Calculated properties

Ba2InGa3Ge4 (P-4m2), Zn substituting for In, 1 in 4 by SOGGA (remark: doubtful: it includes the strain energy of another functional's geometry) -> substitution energy -0.30 eV
Ba2ScPd4Sb3 (C222), Rb substituting for Ba, 1 in 6 by r2SCAN meta-GGA -> substitution energy 1.89 eV
Ti2Rh6B (Fm-3m), Ta substituting for Ti, 1 in 8 by HSE06 hybrid DFT -> substitution energy 0.19 eV
Bi3SbTe6 (No. 11), substitutional tin on the bismuth site (site 2 of 3), 1 in every 12 substituted by r2SCAN+D3(BJ) (remark: doubtful: it includes the strain energy of another functional's geometry) -> substitution energy 0.29 eV
Sn2Se3Te (No. 6), substitutional germanium on the tin site (next to 5 Se and 1 Te), 1 in every 8 substituted by optB86b-vdW (remark: doubtful: it includes the strain energy of another functional's geometry) -> substitution energy 0.79 eV
MnFe2Ni (No. 99), substitutional copper on the nickel site, 1 in every 9 substituted by DFT (PBEsol) (remark: doubtful) -> substitution energy 0.49 eV
B20 FeSi, substitutional vanadium on the iron site, 1 in every 16 substituted by r2SCAN meta-GGA (remark: doubtful) -> substitution energy -0.13 eV
Pd2Ge (No. 157), substitutional arsenic on the palladium site (11-fold site), 1 in every 18 substituted by MS-B86bl (remark: doubtful: it includes the strain energy of another functional's geometry) -> substitution energy 1.69 eV